Computed values

tetragonal Ti5ZnGa2 (I4/mmm, #139), (100) face, t_film = 7.9 Å by HISS -> E_vac − EF 4.05 eV
Zr8NO2, (10-10)-cut slab, film thickness ~12 Å, plane indexed on the ordered lattice by r²SCAN -> E_vac − EF 3.09 eV